DFT results

DFT (r2SCAN) predicts that the Mo2Si(103) surface [I4/mcm] has a surface energy γ of 2.79 J m-2.
DFT (r2SCAN) predicts that the (110) surface of NdCrB4 [Pbam] has a surface energy γ of 2.52 J m-2.
r²SCAN+rVV10 predicts that the OsPa2(110) surface [I4/mcm] has a surface energy γ of 2.05 J m-2.
DFT (r2SCAN) gives the half-Heusler RhZrSb(331) surface (remark: may be polar) a surface energy γ of 1.88 J m-2.
DFT (r2SCAN) predicts that the NiY2P2(20-23) surface [P63/mmc] (no spin) has a surface energy γ of 1.46 J m-2.
DFT (r2SCAN) gives the Al2SiTe(120) surface [Pna21] a surface energy γ of 0.65 J m-2.
r²SCAN+U predicts that the double perovskite FeSr2SbO6(11-2) surface [P21/c] has a surface energy γ of 1.38 J m-2.
r²SCAN+rVV10 predicts that the (101) surface of In3Te2Se2 [C2/m] has a surface energy γ of 0.38 J m-2.
DFT (r2SCAN) gives the (001) surface of Ca3AlAs3 [Pnma] a surface energy γ of 0.63 J m-2.
DFT (r2SCAN) gives the Ni2SrP4(100) surface [Fddd] (no spin) a surface energy γ of 0.86 J m-2.
DFT (r2SCAN) gives the TiDySbO6(001) surface [Pna21] a surface energy γ of 1.44 J m-2.
DFT (r2SCAN) gives the GaSc3S(110) surface [Pnma] a surface energy γ of 1.24 J m-2.
DFT (r2SCAN) gives the MgSc2N(10-10) surface [P63/mmc] a surface energy γ of 1.20 J m-2.
DFT (r2SCAN) predicts that the (310) surface of Zr2MoSi2 [P4/mbm] has a surface energy γ of 2.39 J m-2.
DFT (r2SCAN) predicts that the rocksalt CeO(100) surface has a surface energy γ of 0.99 J m-2.
DFT (r2SCAN) gives the Nb2TaB2(201) surface [P4/mbm] a surface energy γ of 3.10 J m-2.
r²SCAN+rVV10 gives the GaCu3Te4(213) surface [I-42m] a surface energy γ of 0.58 J m-2.
DFT (r2SCAN) predicts that the CdSr3O4(110) surface [Pm-3m] has a surface energy γ of 0.86 J m-2.
DFT (r2SCAN) predicts that the AlZn4Ag5(112) surface [P4/mmm] has a surface energy γ of 1.00 J m-2.
DFT (r2SCAN) predicts that the eta′-Sn5Cu6(010) surface has a surface energy γ of 0.85 J m-2.
DFT (r2SCAN) predicts that the Fe2CaO4(302) surface [Pnma] has a surface energy γ of 1.27 J m-2.
r²SCAN+rVV10 predicts that the elpasolite BiNaCs2Br6(110) surface has a surface energy γ of 0.24 J m-2.
r²SCAN+U gives the BaCr2P4O14(01-1) surface [P-1] a surface energy γ of 0.88 J m-2.
DFT (r2SCAN) predicts that the Fe3Ge2(02-21) surface [R-3m] has a surface energy γ of 1.49 J m-2.
DFT (r2SCAN) gives the Zn2Ir3Ac(20-21) surface [P6/mmm] a surface energy γ of 1.65 J m-2.
DFT (r2SCAN) gives the InCo2Nd2(061) surface [Cmmm] a surface energy γ of 1.10 J m-2.
r²SCAN+rVV10 gives the (111) surface of PbY2Te4 [P2/m] a surface energy γ of 0.41 J m-2.
DFT (r2SCAN) predicts that the (310) surface of zircon-type ScAsO4 [I41/amd] has a surface energy γ of 0.86 J m-2.
DFT (r2SCAN) predicts that the Tl4AgTb5(111) surface [P4/mmm] has a surface energy γ of 0.95 J m-2.
DFT (r2SCAN) gives the Sc2SeS2(011) surface [Immm] a surface energy γ of 0.41 J m-2.
DFT (r2SCAN) gives the Al4CdP4Se(11-20) surface [R3m] a surface energy γ of 0.81 J m-2.
DFT (r2SCAN) predicts that the TiCu2Se3(20-1) surface [C2/m] has a surface energy γ of 0.16 J m-2.